DFT results

* ordered Cd0.5Hg0.5S0.5Se0.5 in P3m1, #156: Stillinger-Weber (force field) lowest zone-center optical phonon frequency (negative if imaginary) 67.85 cm^-1
* ordered NaCd0.5Zn0.5F3 in Fm-3m, #225: PET-MAD-S 1.6 (machine-learned potential) lowest zone-center optical phonon frequency (negative if imaginary) -141.2 cm^-1
* Sc4Sb2PTe in P4/mmm: DFT (PBEsol) lowest zone-center optical phonon frequency (negative if imaginary) 54.59 cm^-1
* ordered BaSn0.5Ge0.5O3 in P4/mmm, #123: MACE-MPA-0 (machine-learned potential) lowest zone-center optical phonon frequency (negative if imaginary) -144.1 cm^-1
* Zr2IrRh3 in R-3m: PET-OMat-S (machine-learned potential) lowest zone-center optical phonon frequency (negative if imaginary) -77.78 cm^-1
* Co6Ag in C2/m, #12: MACE-MPA-0 (machine-learned potential) lowest zone-center optical phonon frequency (negative if imaginary) 96.40 cm^-1
* carbon dioxide in Pbcn, #60: HSE06+D3 lowest zone-center optical phonon frequency (negative if imaginary) 19.52 cm^-1
* MnPt6Ni5 in Immm: PET-OMat-S (machine-learned potential) lowest zone-center optical phonon frequency (negative if imaginary) 81.34 cm^-1
* SrSbS4 in P-1, #2: MACE-MPA-0 (machine-learned potential) (remark: doubtful: it relaxed to a cell whose proportions differ from the given one's by over 8%) lowest zone-center optical phonon frequency (negative if imaginary) 43.81 cm^-1
* Rh4Zn3Bi in I4/mmm: PET-MAD-S 1.6 (machine-learned potential) lowest zone-center optical phonon frequency (negative if imaginary) 96.04 cm^-1
* HfFeRhAl in F-43m, #216: DFT (PBEsol) lowest zone-center optical phonon frequency (negative if imaginary) 196.8 cm^-1
* AuCd4 in I4/mmm, #139: DFT (PBEsol) lowest zone-center optical phonon frequency (negative if imaginary) 29.22 cm^-1
* CaAu4In2Sn in R-3m, #166: DFT (PBEsol) lowest zone-center optical phonon frequency (negative if imaginary) 22.48 cm^-1
* ordered Cd0.5Zn0.5Se in P3m1, #156, -1.2% biaxial strain in the (0001) plane: DFT (PBEsol) lowest zone-center optical phonon frequency (negative if imaginary) 39.03 cm^-1
* Ga4Al3P6As in R3m: PET-OMat-S (machine-learned potential) lowest zone-center optical phonon frequency (negative if imaginary) 44.79 cm^-1
* zinc dichloride, 2D form, -0.75% biaxial strain in its plane: PBEsol+U lowest zone-center optical phonon frequency (negative if imaginary) 129.5 cm^-1
* Mn4PdFe in Amm2, #38: MACE-MPA-0 (machine-learned potential) lowest zone-center optical phonon frequency (negative if imaginary) 79.10 cm^-1
* SrNiSn2Ge in I4mm, #107: DFT (PBEsol) lowest zone-center optical phonon frequency (negative if imaginary) 88.04 cm^-1
* Y2Ni3TlGe4 in P-4m2, #115: DFT (PBEsol) lowest zone-center optical phonon frequency (negative if imaginary) 31.40 cm^-1
* SrMgAl4 in P6/mmm, #191: DFT (PBEsol) lowest zone-center optical phonon frequency (negative if imaginary) 106.3 cm^-1
* WMoIrCu in Pmm2: PET-OMat-S (machine-learned potential) lowest zone-center optical phonon frequency (negative if imaginary) 91.82 cm^-1
* FeCo3 in P63/mmc, #194: EAM (force field) lowest zone-center optical phonon frequency (negative if imaginary) 108.9 cm^-1
* NbMoCo6 in P4/mmm, #123: DFT (PBEsol) lowest zone-center optical phonon frequency (negative if imaginary) 148.2 cm^-1
* Pd7PbP2 in I4/mmm: PET-OMat-S (machine-learned potential) lowest zone-center optical phonon frequency (negative if imaginary) 51.72 cm^-1
* Ti2CoAl3 in P63/mmc, #194: PET-OMat-S (machine-learned potential) lowest zone-center optical phonon frequency (negative if imaginary) 81.99 cm^-1
* Y2Mn3NiSi4 in P-4m2, #115: DFT (r2SCAN) (remark: doubtful) lowest zone-center optical phonon frequency (negative if imaginary) 112.6 cm^-1
* CuInSTe in R3m, #160: DFT (PBEsol) lowest zone-center optical phonon frequency (negative if imaginary) 36.61 cm^-1
* MgCdBeZnS4 in I-4, #82: PET-OMAD-S (machine-learned potential) lowest zone-center optical phonon frequency (negative if imaginary) 83.14 cm^-1
* LaTiAgN in Cmcm, #63: SevenNet-l3i5 (machine-learned potential) lowest zone-center optical phonon frequency (negative if imaginary) 15.31 cm^-1
* FeMnAl2 in P4/mmm, #123: SevenNet-0 (machine-learned potential) lowest zone-center optical phonon frequency (negative if imaginary) 143.3 cm^-1
* C52H32N6 in P-1, #2: rVV10 lowest zone-center optical phonon frequency (negative if imaginary) 36.88 cm^-1
* BaZrIrAl in F-43m, #216: MACE-MPA-0 (machine-learned potential) lowest zone-center optical phonon frequency (negative if imaginary) 79.68 cm^-1